Simulation summary

DFT-r2SCAN predicts that SrCa2(PO4)2 [R-3m] has a calculated direct gap Eg^dir of 6.13 eV.

DFT-HSE06 predicts that C8H18S2Te [C2/c] has a calculated direct gap Eg^dir of 3.68 eV, a bandgap calculated with spin–orbit coupling (SOC) of 3.65 eV and a calculated smallest same-k valence-to-conduction gap with SOC of 3.66 eV.

DFT-HSE06 gives FeSc2TiO6 [P1] a calculated direct gap Eg^dir of 2.63 eV.

r²SCAN+U+rVV10 predicts that RbNa2MnBr6 [P1] has a calculated direct gap Eg^dir of 0.39 eV.

DFT-HSE06 predicts that chopinite Mg3(PO4)2 [P21/c] has a calculated direct gap Eg^dir of 7.30 eV and a bandgap calculated with spin–orbit coupling (SOC) of 7.30 eV.

GW (G0W0@r²SCAN) predicts that ZnBeSi2N4 [I-4] has a calculated direct gap Eg^dir of 5.66 eV, a quasiparticle residue at the top of the valence band of 0.80, a renormalisation factor Z at the conduction-band minimum of 0.84, a bandgap calculated with spin–orbit coupling (SOC) of 5.47 eV and a calculated smallest same-k valence-to-conduction gap with SOC of 5.66 eV.

DFT-HSE06 predicts that C16H16F3NO4 [P-1] has a calculated direct gap Eg^dir of 3.62 eV and a bandgap calculated with spin–orbit coupling (SOC) of 3.60 eV.

DFT-HSE06 gives Gd2ReO5 [P4/n] a calculated direct gap Eg^dir of 2.05 eV and a bandgap calculated with spin–orbit coupling (SOC) of 1.93 eV.

DFT-HSE06 predicts that GeClF3 [P2_1] has a calculated direct gap Eg^dir of 6.30 eV and a bandgap calculated with spin–orbit coupling (SOC) of 6.25 eV.

DFT-HSE06 predicts that La4SiO8 [Pnma] has a calculated direct gap Eg^dir of 5.70 eV and a bandgap calculated with spin–orbit coupling (SOC) of 5.70 eV.

DFT-HSE06 gives TbDyO2Se [P3m1] (remark: 4f levels left out) a calculated direct gap Eg^dir of 3.35 eV.

DFT-HSE06 gives C13H14CuN2O6 [P-1] a calculated direct gap Eg^dir of 2.39 eV.